Calculated properties

At the PBE level, GaAlAsSb in R3m shows a Voigt–Reuss–Hill shear modulus of 33.78 GPa, an aggregate Young's modulus Y (VRH) of 83.98 GPa, a stiffness matrix element C11 of 105.7 GPa, a stiffness matrix element C12 of 32.15 GPa and a stiffness matrix element C13 of 25.60 GPa.

According to revPBE, YLaN2 in P4/mmm (remark: doubtful) has a density of states N(E) averaged over approximately EF ± 0.2 eV of 0.092 states/eV per atom.

According to PBE, YGaSe2H2 in Pmm2 has a theoretical electronic band gap of 0.00 eV.

At the MACE-MPA-0+D3(BJ) (machine-learned potential) level, ScSb3SeTe5 in Cm (remark: doubtful: it relaxed to a cell whose proportions differ from the given one's by over 8%) shows a frequency of the lowest Γ-point optical mode (negative values denote imaginary frequencies) of 38.19 cm⁻¹.

At the PBE level, SrCaNCl in R3m (+3.6% biaxial strain in the (0001) plane, other dimensions held) shows an energy difference ΔE with respect to the unstrained lattice of 22.03 meV atom⁻¹ and an average in-plane stress (tensile positive) of 4.271 GPa.

According to MACE-MPA-0 (machine-learned potential), wurtzite CdSe in P63mc (+3% uniaxial strain along [0001], other dimensions held) has a frequency of the lowest Γ-point optical mode (negative values denote imaginary frequencies) of 37.63 cm⁻¹.

At the PBEsol level, TiHfSiN in R3m shows a formation energy from the elements of -1.19 eV/atom.

According to PBE, a sheet of GaN has a reciprocal of the direction-averaged inverse hole effective mass of 1.238 m₀.

According to r²SCAN, AuAsO2 in P4mm has a mean Fermi velocity ⟨vF⟩ of 2.890 10⁵ m/s.

According to PBEsol, InAlO3 in R3c has a stiffness matrix element C13 of 92.29 GPa, a stiffness matrix element C33 of 252.3 GPa, a stiffness matrix element C44 of 92.94 GPa, a Poisson's ratio νH in the Hill approximation of 0.264, a longitudinal sound velocity vl (polycrystalline) of 7.155 km/s and an aggregate shear-wave velocity VS of 4.050 km/s.

At the PBE level, Pb3S2Te in P-3m1 shows an average volume per atom of 29.7 Å³/atom.

At the LDA level, ordered SnSSe0.5Te0.5 in P3m1 ((0001) plane strained biaxially by +1.5%) shows a density of states N(E) averaged over approximately EF ± 0.2 eV of 0.234 states/eV per atom, an energy difference ΔE with respect to the unstrained lattice of 3.708 meV atom⁻¹ and an average in-plane stress (tensile positive) of 1.671 GPa.